Calculated properties

Within r²SCAN+rVV10, the reaction [C4H7O]* + RuCp2 → C5H5* + [C4H7O]Ru(C5H5)* (RuCp2 = bis(cyclopentadienyl)ruthenium) at a full inhibitor layer of butanal (bound by butanal → C4H7O* + ½ H2; 5.6 per nm²), less one molecule per cell, on bare TiN(100) slab (simulation cell cross-section 1.78 nm²) (remark: not checked against measurements; from a constrained structure, not a true saddle; the constraint may raise the top) is found to have a transition-state energy (relative to the separated reactants) of 2.86 eV and an activation barrier (from the adsorbed state) of 3.51 eV.